Simulation summary

amorphous In-Ga mixed oxide with a molar In-to-Ga ratio of 1:1, O atom (bonded to 2 In and 2 Ga at 1.87 to 2.23 Å), melt-quench model no. 6, without defects by LAK on r2SCAN geometries (remark: such values missed their lab check; a learned potential made the glass) -> ¹⁷O quadrupolar coupling constant C_Q 2.39 MHz
amorphous Ga$_{2}$O$_{3}$ (a-Ga$_{2}$O$_{3}$), O atom (bonded to 3 Ga at 1.84 to 1.93 Å), melt-quench model no. 5, without defects by r2SCAN with semicore states (remark: such values missed their lab check; a learned potential made the glass) -> ¹⁷O quadrupolar coupling constant C_Q 6.24 MHz